DFT results

NaLiS (space group P4/nmm) / HSE / theoretical least direct gap: 4.21 eV
Ca3MgGa6O12(O2) (space group Cm) / HSE / energy of formation: -2.21 eV/atom
(0001)-oriented Th₂O₂Se surface (space group P-3m1) / r²SCAN / surface energy: 1.01 J/m2
CsLaSi₂Te₂O₁₂ (space group P-3) / GGA-PBEsol / shear modulus: 39 GPa / Young's modulus: 101 GPa
ordered CdTe₀.₂₅S₀.₇₅ (space group R3m) / the study of doping limits (r2SCAN+rVV10, against HSE06's band edges) / n-type doping limit below the conduction-band bottom: -0.53 eV / p-type doping limit above the valence-band top: -0.72 eV
Ti₄NbC₄ (space group I4/m) / r²SCAN / density: 5.34 g/cm³ / energy above competing phases: 41 meV/atom / cohesive energy: 7.06 eV/atom / states at Fermi level: 0.42 per eV per atom
(10-14)-oriented RaAcS₂ surface (space group R-3m) / r²SCAN / work function: 1.46 eV
BeGa₂O₄ (space group Pnma) / r2SCAN+rVV10 / net moment: 0.00 μB/atom